Computed values

1. Cs₂Zn₂STe₂ (#12), (110) surface, slab thickness = 8.2 Å: HSE surface formation energy 0.16 J/m2
2. ordered Sn₀.₃₇₅Ge₀.₃₇₅Si₀.₂₅ (#6), As_Sn defect (next to 2 Ge, 1 Si and 1 Sn), 1 of 12 replaced: r²SCAN N(E) within ~0.4 eV of EF 0.163 states/eV per atom
3. SrIrIn2, (001) film, about 8 Å thick: LDA (remark: doubtful) N(E) within ~0.2 eV of EF 0.559 states/eV per atom
4. PtTeCl₂ (#2): HSE computed bandgap energy 1.84 eV
5. Ba3Au4 (Immm), (100) surface, 10.9 Å film: r²SCAN E_vac − EF 2.89 eV
6. Mg₃BeGe₄P₈ (#5): GGA-PBEsol volume 20.8 Å³/atom
7. Ti₃NbMn₄ (#47): GGA-PBEsol (remark: doubtful: the average over energy may be far from the value at the Fermi level itself, and can even change the other way) N(E) within ~0.4 eV of EF 1.031 states/eV per atom
8. La₂RuIrP₂O₂ (#115), neutral Ru_Ir defect, 32 atoms per supercell: optB88-vdW N(E) within ~0.4 eV of EF 0.153 states/eV per atom
9. Mg₇CuO₈ (#123), neutral V_Mg defect (site 3 of 4), 32 atoms per supercell: PBEsol+DMFT (remark: doubtful: the result may owe much to the strain of another method's geometry) largest paramagnetic-state d-shell local moment at long times 0.037 Bohr magnetons, max. instantaneous d moment 0.856 Bohr magnetons
10. Y₃CuAl₃ (#2): r²SCAN N(E) within ~0.4 eV of EF 0.738 states/eV per atom
11. A15 V₃Ir (#223), Zn_Ir defect, 1 of 8 replaced: HSE N(E) within ~0.4 eV of EF 0.521 states/eV per atom
12. Pd₂Cu (#139), (101) surface, slab thickness = 13.2 Å: HSE computed bandgap energy 0.00 eV
13. Cd2HgSe2Te (Imm2): r²SCAN electron effective mass m* 0.04 m₀
14. LaAuAlGa₅ (#99): r²SCAN N(E) within ~0.4 eV of EF 0.267 states/eV per atom, enthalpy of mixing ΔH_mix from the P4/mmm end members LaAuGa₆ and LaAuAl₆ 24.75 meV/atom
15. Ni₄Cu₅ (#139), (100) surface, slab thickness = 11.2 Å: HSE computed bandgap energy 0.00 eV
16. Sc3InGaN5 (Imm2), (010) surface, 9.0 Å film: HSE computed bandgap energy 2.07 eV
17. SrPtIn (#198), (001) surface, slab thickness = 7.0 Å: GGA-PBEsol computed bandgap energy 0.00 eV
18. NbMo₃S₄Se₄ (#187): rVV10 C33 57.75 GPa, C44 12.07 GPa, Poisson's ratio from the Hill-averaged bulk and shear moduli 0.262
19. Ba₂LiAg₃Ge₄ (#115): r²SCAN computed bandgap energy 0.00 eV
20. Ti₂Pt₂Pd (#127), (100) surface, slab thickness = 10.9 Å: HISS+SOC N(E) within ~0.2 eV of EF 0.506 states/eV per atom
21. AuCu (R-3m): r²SCAN a-axis length 2.842 angstrom, lattice parameter c 12.71 angstrom
22. Mn₁₃Si₃ (#221), neutral V_Mn defect (site 1 of 4), 32 atoms per supercell: r²SCAN (remark: doubtful) N(E) within ~0.4 eV of EF 0.720 states/eV per atom, electron spin polarization in an energy window around EF 28.68 %, cell spin magnetic moment 9.999 Bohr magnetons, largest on-site spin moment 3.092 Bohr magnetons
23. Ag₂GeSbS₄ (#31), N_S defect (site 2 of 3), 1 of 16 replaced: r²SCAN (remark: doubtful: the cells may differ in a second way, such as a distortion that only some of them made, so their differences needn't come from the stated change) N(E) within ~0.4 eV of EF 0.126 states/eV per atom
24. cabriite (Pd₂CuSn), neutral Hᵢ defect, supercell size: 32 atoms, reference: pure elements: r2SCAN+rVV10 defect formation enthalpy ΔHf 0.03 eV
25. HgGa4P4Se (R3m), (11-20) surface, 7.8 Å film: r²SCAN ionization potential (IP) 5.66 eV
26. Y₃Au₃Ag₃InGa₂ (#44): SevenNet-l3i5 (machine-learned potential) formation energy -0.53 eV per atom
27. Hg₄SiGe₃S₄ (#8): GGA-PBEsol formation energy -0.15 eV per atom
28. orthorhombic perovskite LaInO₃, Ca_La defect, 1 of 8 replaced: r²SCAN substitutional energy 3.99 eV
29. WIr2Al8 (Immm): MACE-MPA-0 (machine-learned potential) formation energy -0.52 eV per atom
30. Sr₃Fe₂PbO₉ (#164): GGA-PBEsol volume 12.3 Å³/atom
31. Ta₂Mo₉ (#2): HSE computed bandgap energy 0.00 eV
32. La₈CuSn₂ (#2), (010) surface, slab thickness = 6.4 Å: GGA-PBEsol surface formation energy 0.90 J/m2